Calculated properties

r²SCAN run on LuScMn4C4 in F222 (remark: doubtful: the cell and its end members may not have kept one structure) finished: enthalpy of mixing ΔH_mix from the Fddd end members ScMn2C2 and LuMn2C2 = 2.239 meV per atom